Task: estimate the PBEsol on HSE06 geometries result for a C dopant on a Si site (C(Si)) in alpha-quartz SiO2 (space group P3221, no. 154) (charge -1, spin 1/2, about C1 symmetry, nucleus: O with 2 Si at 1.60 to 1.61 Å, 3.78 Å from the atom with the most spin) (remark: this charge is never the stable one).
Answer: ¹⁷O A_iso -11.4 MHz, ¹⁷O dipolar hyperfine coupling T (A∥ = a_iso + 2T) -0.68 MHz, CQ(¹⁷O) -5.53 MHz and N↑ − N↓ in the atom's Voronoi cell 0.005 electrons